Simulation summary

Hf1 S8 Sn1 Zr2 in P2/m; LDA (VWN) (remark: doubtful: it includes the strain energy of another functional's geometry); energy of mixing from HfZrS4 and SnZrS4 in the P2/m structure 17.45 meV/atom